Simulation summary

Task: estimate the PBEsol result for Cs2HgClBr3 (Immm) (-1% biaxial strain in the (100) plane) (remark: without LO-TO splitting).
Answer: highest phonon wavenumber at q = 0 (without LO–TO splitting) 179 cm-1

Q: What does PBEsol give for Mo₂W₄C₃Si₃ (P3m1, No. 156) (remark: without LO-TO splitting)?
A: The highest phonon wavenumber at q = 0 (without LO–TO splitting) is 703 cm-1.

Task: estimate the HSE06 result for AgRhTi (C2/c, No. 15) (remark: without LO-TO splitting).
Answer: highest phonon wavenumber at q = 0 (without LO–TO splitting) 253 cm-1

Task: estimate the PBEsol result for Ni₂FeMn₃ (P4/mmm, No. 123) (+1.5% equibiaxial strain in (110)) (remark: without LO-TO splitting).
Answer: highest phonon wavenumber at q = 0 (without LO–TO splitting) 283 cm-1

Task: estimate the r2SCAN result for AgNaF₂ (R3̄m, No. 166) (remark: without LO-TO splitting).
Answer: highest phonon wavenumber at q = 0 (without LO–TO splitting) 472 cm-1

Q: What does PET-MAD-S 1.6 (machine-learned potential) give for Co₃FeCa₂Si₂P₂ (C2, No. 5) ((001) biaxial strain, ε∥ = +2.4%, ε⊥ = 0) (remark: without LO-TO splitting)?
A: The highest phonon wavenumber at q = 0 (without LO–TO splitting) is 383 cm-1.

Q: What does PET-OMat-S (machine-learned potential) give for SnSi₈C (R3m, No. 160) (remark: without LO-TO splitting)?
A: The highest phonon wavenumber at q = 0 (without LO–TO splitting) is 724 cm-1.

Q: What does Stillinger-Weber (force field) give for ordered Cd₀.₂₅Hg₀.₇₅S₀.₂₅Te₀.₇₅ (R3m, No. 160) (remark: without LO-TO splitting)?
A: The highest phonon wavenumber at q = 0 (without LO–TO splitting) is 325 cm-1.

Q: What does PBEsol give for Cd3Hg2S5 (R3m) (-2% uniaxial strain along [0001]) (remark: without LO-TO splitting)?
A: The highest phonon wavenumber at q = 0 (without LO–TO splitting) is 295 cm-1.

Q: What does r2SCAN give for BiCdCs (P4/nmm, No. 129) (remark: without LO-TO splitting)?
A: The highest phonon wavenumber at q = 0 (without LO–TO splitting) is 120 cm-1.

Task: estimate the PBEsol result for CdRbSbBr₃Cl₃ (P1, No. 1) (remark: without LO-TO splitting).
Answer: highest phonon wavenumber at q = 0 (without LO–TO splitting) 226 cm-1

Q: What does HSE06 give for AgAlSn (F-43m) (on the lattice of PtAlSn) (remark: without LO-TO splitting)?
A: The highest phonon wavenumber at q = 0 (without LO–TO splitting) is 223 cm-1.

Task: estimate the r2SCAN result for In4GaP4Sb (Imm2) (remark: without LO-TO splitting).
Answer: highest phonon wavenumber at q = 0 (without LO–TO splitting) 333 cm-1

Task: estimate the LDA result for RbKLi2Se2 (P4mm) (+1.5% biaxial strain in the (110) plane) (remark: without LO-TO splitting).
Answer: highest phonon wavenumber at q = 0 (without LO–TO splitting) 369 cm-1

Task: estimate the HSE06 result for chromium diboride (R3̄m, No. 166) (remark: without LO-TO splitting).
Answer: highest phonon wavenumber at q = 0 (without LO–TO splitting) 1074 cm-1

Task: estimate the PBEsol result for MgLaScCd (F-43m) (+2% uniaxial strain along [100], other dimensions held) (remark: without LO-TO splitting).
Answer: highest phonon wavenumber at q = 0 (without LO–TO splitting) 215 cm-1

Task: estimate the HSE06 result for Y2BiO2 (I4/mmm) (+4.5% uniaxial strain along [100]) (remark: without LO-TO splitting).
Answer: highest phonon wavenumber at q = 0 (without LO–TO splitting) 530 cm-1

Task: estimate the PET-OMAD-S+D3(BJ) (machine-learned potential) result for MgCd7SSe7 (P3m1) (-1.5% biaxial strain in the (0001) plane, other dimensions held) (remark: without LO-TO splitting).
Answer: highest phonon wavenumber at q = 0 (without LO–TO splitting) 323 cm-1

Q: What does r2SCAN give for ordered CuIn₀.₅Ga₀.₅S₂ (I4̄, No. 82) ([001], [110] shear strain component = +5.4%) (remark: without LO-TO splitting)?
A: The highest phonon wavenumber at q = 0 (without LO–TO splitting) is 347 cm-1.

Task: estimate the r2SCAN result for Al₃Ni₅ (Cmmm, No. 65) (+2% equibiaxial strain in (010)) (remark: without LO-TO splitting).
Answer: highest phonon wavenumber at q = 0 (without LO–TO splitting) 388 cm-1

Task: estimate the PBEsol result for ordered Cd₀.₂₅Hg₀.₇₅Te₀.₂₅S₀.₂₅Se₀.₅ (Amm2, No. 38) (remark: without LO-TO splitting).
Answer: highest phonon wavenumber at q = 0 (without LO–TO splitting) 233 cm-1

Q: What does PET-OMat-S+D3(BJ) (machine-learned potential) give for Al₃As₂Sb (P3m1, No. 156) (remark: without LO-TO splitting)?
A: The highest phonon wavenumber at q = 0 (without LO–TO splitting) is 370 cm-1.

Q: What does HSE06 give for HfTiSi (P4/nmm) (+2.4% uniaxial strain along [110]) (remark: without LO-TO splitting)?
A: The highest phonon wavenumber at q = 0 (without LO–TO splitting) is 362 cm-1.

Task: estimate the r2SCAN result for Cu₃RhHf₂ (P4mm, No. 99) (under 4 GPa) (remark: without LO-TO splitting).
Answer: highest phonon wavenumber at q = 0 (without LO–TO splitting) 213 cm-1

Q: What does PET-OMAD-S (machine-learned potential) give for ordered Hg₀.₂₅Zn₀.₇₅Te (P4̄3m, No. 215) (remark: without LO-TO splitting)?
A: The highest phonon wavenumber at q = 0 (without LO–TO splitting) is 179 cm-1.

Q: What does PET-OMAD-S (machine-learned potential) give for HfTiN2O (I4mm) (remark: without LO-TO splitting)?
A: The highest phonon wavenumber at q = 0 (without LO–TO splitting) is 789 cm-1.

Task: estimate the r2SCAN result for Ba6Bi3IBr2 (C2/m) (on the lattice of Sr6Bi3IBr2) (remark: without LO-TO splitting).
Answer: highest phonon wavenumber at q = 0 (without LO–TO splitting) 123 cm-1

Task: estimate the r2SCAN result for TlScLi₂S₂Se₂ (P1, No. 1) (-0.75% uniaxial deformation along [010]) (remark: without LO-TO splitting).
Answer: highest phonon wavenumber at q = 0 (without LO–TO splitting) 356 cm-1

Q: What does LDA give for GaB₂P₃ (Imm2, No. 44) (remark: without LO-TO splitting)?
A: The highest phonon wavenumber at q = 0 (without LO–TO splitting) is 754 cm-1.

Task: estimate the PET-OMat-S (machine-learned potential) result for ZnNbCu4 (F-43m) (remark: without LO-TO splitting).
Answer: highest phonon wavenumber at q = 0 (without LO–TO splitting) 359 cm-1

Task: estimate the r2SCAN result for Tl2PdCl3Br (Amm2) (+1.6% uniaxial strain along [001]) (remark: without LO-TO splitting).
Answer: highest phonon wavenumber at q = 0 (without LO–TO splitting) 313 cm-1

Task: estimate the PET-OMat-S (machine-learned potential) result for Ni7Cu (Fm-3m) (remark: without LO-TO splitting).
Answer: highest phonon wavenumber at q = 0 (without LO–TO splitting) 304 cm-1